DFT results

1. InGaZnO4 quenched into the amorphous state at 270 K ps⁻¹, Zn atom (neighbours O at 1.93, 2.10 and 2.13 Å; H at 1.62 Å; nearest metal Zn at 2.87 Å; 1.62 Å from the defect) at an O vacancy holding two H (charge +2; as one H on metal and a hydroxyl; the missing O was bonded to 3 Zn; nearest metals Zn at 1.8 Å, Zn at 2.2 Å, Zn at 2.5 Å, Zn at 3.2 Å and In at 3.7 Å): r2SCAN (remark: not checked against measurements; a learned potential made the glass; without the cell's charged background, about 0.2 eV higher per unit of positive charge; with the core hole its sign may differ) Zn 1s BE shift (initial state only) vs. mean Zn BE of the defect-free film 1.08 eV, initial-state Zn 1s core-level binding energy shift relative to the same atom in the defect-free structure 0.49 eV